Compound, Case, Theory, Effective coordination of Ca atoms, Average bond length l_av of Ca [Å], Effective coordination of Zr atoms, Average bond length l_av of Zr [Å], Effective coordination of O atoms, Average bond length l_av of O [Å]
"calcium-doped ZrO₂, antipolar orthorhombic phase (Pbca), 6.25% of cation sites doped, 3.12% of oxygen sites vacant as compensation", "clamped to the polar phase's (111) plane at +2% biaxial strain, in its own lowest orientation, one quasi-random Zr30Ca2O62 cell", r2SCAN+rVV10, 6.2, 2.361, 6.5, 2.150, 3.3, 2.154